Simulation summary

We ran r2SCAN on tin dissolved at low concentration in full-Heusler MgPd2Sb (remark: it replaces Sb; with a chemical potential of -0.37 eV for the replaced atom) and found that its ΔH_sol (elemental solute reference) is -0.63 eV.